Simulation summary

When the potassium uranium tantalum oxide K4UTa3O12 in Im-3m is calculated with r2SCAN+U, the V_zz at the K nucleus is 1.08 ×10²¹ V/m², the EFG asymmetry parameter η at the K site is 0.00, the size of the K NMR quadrupolar coupling C_Q is 1.57 MHz, the highest K NQR frequency is 0.784 MHz, the V_zz at the Ta nucleus is -21.9 ×10²¹ V/m² and the EFG asymmetry parameter η at the Ta site is 0.00.
When the lanthanum gadolinium gold germanide LaGdAu2Ge2 in P3m1 is calculated with DFT (r2SCAN), the nearest-neighbour Au–Ge distance is 2.59 Å, the nearest-neighbour Gd–Au distance is 3.06 Å and the nearest-neighbour La–Ge distance is 3.13 Å.
We ran DFT (r2SCAN) on Ag4MgO6 in R-3m and found that its E_g (r2SCAN, no SOC) is 0.13 eV.
When ScGe3 in Cmcm is calculated with DFT (r2SCAN), the formation energy is -0.38 eV atom⁻¹.